DFT results

| Formula | Symmetry | Functional | Mass per unit volume [g/cm3] | Energy above the lowest-energy combination of other phases [meV atom⁻¹] | Cohesive energy E$_c$ [eV per atom] |
|---|---|---|---|---|---|
| Al$_{13}$O$_{20}$ | C2/m, #12 | r2SCAN meta-GGA | 3.54 | 74 | 6.32 |